DFT results

A (110) slab of NbNi2Sn (t ≈ 11 Å, outermost Sn atoms replaced with Ge) was studied in HSE06 hybrid DFT, where its electronic DOS in a window of about ±0.2 eV centered on the Fermi energy equals 0.398 states/eV per atom.
The (11-20) surface of ScInAl (P-6m2) (13.9 Å film) was studied in r2SCAN+D3(BJ), where its electronic DOS in a window of about ±0.2 eV centered on the Fermi energy equals 0.459 states/eV per atom.
Within r2SCAN+SOC, the (100) surface of BaMgAuGa2 (Imm2) (8.9 Å film) is found to have an electronic DOS in a window of about ±0.2 eV centered on the Fermi energy of 0.688 states/eV per atom.
Within HSE06 hybrid DFT, the (10-10) surface of Sc3RuRh2Ga3 (P-62m) (6.3 Å film) is found to have an electronic DOS in a window of about ±0.2 eV centered on the Fermi energy of 0.489 states/eV per atom.
Within DFT-LDA, a (001)-oriented surface of Hf2PtAu (P2_1/m) (12.6 Å thick layer) is found to have an electronic DOS in a window of about ±0.2 eV centered on the Fermi energy of 0.718 states/eV per atom.
Within DFT (PBEsol), V2Sn (I4/mmm) is found to have an electronic DOS in a window of about ±0.2 eV centered on the Fermi energy of 0.671 states/eV per atom and an average Fermi velocity of 3.285 10⁵ m/s.
A (11-20)-oriented surface of TaVMoC2 (R3m) (4.5 Å thick layer) was studied in N12, where its electronic DOS in a window of about ±0.2 eV centered on the Fermi energy equals 0.673 states/eV per atom.
HfSnSe2Te2 (C2/m) was studied in WC, where its electronic DOS in a window of about ±0.2 eV centered on the Fermi energy equals 0.420 states/eV per atom.
Within DFT (PBEsol), the (10-10) surface of Zr3PtNi2Zn3 (P-62m) (18.0 Å film) is found to have an electronic DOS in a window of about ±0.2 eV centered on the Fermi energy of 0.770 states/eV per atom.
MnCoS2 (P-4m2) was studied in r2SCAN+rVV10, where its electronic DOS in a window of about ±0.2 eV centered on the Fermi energy equals 0.590 states/eV per atom and its average Fermi velocity equals 2.405 10⁵ m/s.
A (0001)-oriented surface of hcp Ba (P6_3/mmc) (7.1 Å thick layer) was studied in DFT-LDA, where its electronic DOS in a window of about ±0.2 eV centered on the Fermi energy equals 1.916 states/eV per atom.
ScIrBi (F-43m) was studied in DFT (PBEsol), where its electronic DOS in a window of about ±0.2 eV centered on the Fermi energy equals 0.859 states/eV per atom, its average Fermi velocity equals 3.851 10⁵ m/s, its G_H equals 43.19 GPa, its E_VRH equals 115.7 GPa, its C11 equals 187.4 GPa and its C12 equals 86.88 GPa.
Within DFT-LDA, CaTi2N3 (Immm) is found to have an electronic DOS in a window of about ±0.2 eV centered on the Fermi energy of 0.372 states/eV per atom.
YZr3 (P6_3/mmc) was studied in DFT (PBEsol), where its electronic DOS in a window of about ±0.2 eV centered on the Fermi energy equals 0.924 states/eV per atom.
The (010) surface of Sr3Au2Ga4 (C2/m) (6.7 Å film) was studied in HSE06 hybrid DFT, where its electronic DOS in a window of about ±0.2 eV centered on the Fermi energy equals 0.463 states/eV per atom.
Ti2Si (P-62m) was studied in DFT-LDA, where its electronic DOS in a window of about ±0.2 eV centered on the Fermi energy equals 0.608 states/eV per atom.
Within r2SCAN meta-GGA, a (110)-oriented surface of AgAuSn (F-43m) (11.3 Å thick layer) (remark: doubtful) is found to have an electronic DOS in a window of about ±0.2 eV centered on the Fermi energy of 0.449 states/eV per atom.
A (110)-oriented surface of MgZrZn2 (P4/mmm) (6.5 Å thick layer) was studied in DFT-LDA, where its electronic DOS in a window of about ±0.2 eV centered on the Fermi energy equals 0.762 states/eV per atom.
The (100) surface of BaMnP (P4/nmm) (3.8 Å film) was studied in HSE06 hybrid DFT, where its electronic DOS in a window of about ±0.2 eV centered on the Fermi energy equals 0.361 states/eV per atom and its largest atomic spin magnetic moment equals 3.366 μB.
Within HISS, AuSn5P4 (I4/mmm) is found to have an electronic DOS in a window of about ±0.2 eV centered on the Fermi energy of 0.337 states/eV per atom.
Within r2SCAN meta-GGA, a (110)-oriented surface of C54 TiSi2 (Fddd) (8.2 Å thick layer) is found to have an electronic DOS in a window of about ±0.2 eV centered on the Fermi energy of 0.539 states/eV per atom.
Within r2SCAN meta-GGA, a (010)-oriented surface of NbNiGe (Pnma) (3.7 Å thick layer) is found to have an electronic DOS in a window of about ±0.2 eV centered on the Fermi energy of 0.972 states/eV per atom.
A (10-10) film of CaAg2In (about 8 Å thick (on the ordered crystal's own axes)) was studied in BEEF-vdW, where its electronic DOS in a window of about ±0.2 eV centered on the Fermi energy equals 0.609 states/eV per atom.
Within HSE06 hybrid DFT, a (11-20) slab of RhCo3Pt (t ≈ 8 Å, outermost Rh atoms replaced with Cu) is found to have an electronic DOS in a window of about ±0.2 eV centered on the Fermi energy of 0.312 states/eV per atom, a near-E_F spin polarization of -16.76 % and a largest atomic spin magnetic moment of 2.323 μB.